Within r2SCAN, InGa4AlP4Sb2 in Cm, #8 is found to have an enthalpy of mixing ΔH_mix from the Cm end members In5AlP4Sb2 and Ga5AlP4Sb2 of 9.703 meV/atom.